First-principles data

Pd2CuSn in P-6m2 was studied in r²SCAN, where its formation enthalpy equals -0.15 eV per atom.
Within r²SCAN, B1 zinc telluride is found to have an electronic density of states near the Fermi level (within about 0.2 eV) of 0.431 states/eV per atom and a Fermi-surface average of vF of 6.161 10⁵ m/s.
Within SevenNet-l3i5 (machine-learned potential), ordered Cs₀.₅Rb₀.₅LuSe₂ in P1, #1 is found to have a Hill-averaged shear modulus GH of 20.46 GPa, a VRH Young's modulus of 51.43 GPa, a maximum phonon frequency at Γ (simulation cell) of 165.4 cm^-1 and a total energy with respect to the C2/m-ordered phase of 0.360 meV/atom.
Na₂HCl in R-3m, #166 (+1% biaxial strain in the (10-10) plane, other dimensions held) was studied in PBEsol+D3(BJ), where its strain energy Es equals 0.737 meV/atom and its average in-plane stress (tensile positive) equals 0.603 GPa.